zincblende zinc monoselenide (F-43m, #216), Se vacancy paired with a Li atom occupying a Zn lattice site, charge -1, atom: Se with 3 Zn at 2.41 Å and 1 Li at 2.47 Å, 2.5 Å from the defect by r²SCAN ΔSCF (remark: such values missed their lab check, which had only other elements) -> core-level Se 3d binding-energy shift (relative to the perfect crystal) -0.69 eV, initial-state part of the Se 3d shift (relative to the perfect crystal) -0.78 eV, final-state (screening) part of the Se 3d shift (relative to the perfect crystal) 0.09 eV
2H-moly disulfide, H interstitial paired with a Se atom occupying a S lattice site, 2H polytype, at the measured lattice, charge +1, atom: Se with 3 Mo at 2.53 Å and 7 S at 3.08 to 3.20 Å, part of the defect by r²SCAN ΔSCF (remark: such values missed their lab check, which had only other elements) -> core-level Se 3d binding-energy shift (relative to Se on S's site at charge 0) 0.42 eV, initial-state part of the Se 3d shift (relative to Se on S's site at charge 0) 0.45 eV, final-state (screening) part of the Se 3d shift (relative to Se on S's site at charge 0) -0.03 eV